{"compound": "the CsCl-type IrAl(110) / 4 atomic planes of rock-salt TiN(001) / CsCl-type IrAl(110) junction", "system": "listed from the bottom up, matched at 7:10:7 surface cells, strained by up to 0.6%, each crystal's close-packed rows turned from the last one's by 9° then 9°", "method": "PBEsol", "remark": "the same calculation in r2SCAN missed its lab check; an idealized interface", "adhesion work between TiN and the top IrAl [J m-2]": 1.52}
{"compound": "N-terminated rock-salt TaN(111) / hcp Ru(0001) junction", "system": "bottom-up sequence, lattice matching 3:4 (surface cells), largest strain 0.2%, in-plane rotation of close-packed rows 30° per successive crystal", "method": "r2SCAN", "remark": "this method missed its lab check; an idealized interface; a layer is distorted or partly rebuilt; counted to the lower form of the bare face", "work of adhesion W_ad of the TaN (lower)/Ru (upper) interface [J m-2]": 2.52}